| crystal | space group | case | method | remark | m$_{loc}$(Ba), q = 0, PAW-sphere projection [μB] | m$_{loc}$(Ba), q = -1, PAW-sphere projection [μB] |
|---|---|---|---|---|---|---|
| 3C-silicon carbide | F-43m, #216 | Ba$_{\mathrm{Si}}$ | r²SCAN | the spin is unsure | 0.13 | 0.08 |